Simulation summary

ring cleavage of surface-bound cyclo[CCCH(O)CHCHCH] to give the open-chain species CCHCHCHCH(C)O* on Ru(101̄1) by rev-vdW-DF2 (remark: not checked against measurements) -> reaction energy (each species adsorbed separately) -0.26 eV
bare molybdenum(110), reaction MoO2Cl2 → MoOCl2* + O* at a full inhibitor layer of 3-hexyne (bound by hexyne → C6H9* + ½ H2; 3.3 per nm²), 1.54 nm² cell by rev-vdW-DF2//r2SCAN+rVV10 (remark: not checked against measurements; other bonds change too) -> reaction energy (from the separated reactants to the adsorbed products) -2.33 eV